{"compound": "corundum (Al2O3)", "system": "Zr at the Al position (ZrAl), charge 0, spin 1/2, about C1 symmetry", "method": "DD-PBE0 on HSE06 geometries", "net spin magnetization summed over all Al sites [electrons]": 0.03, "net spin magnetization summed over all O sites [electrons]": 0.26, "net spin magnetization summed over all Zr sites [electrons]": 0.71}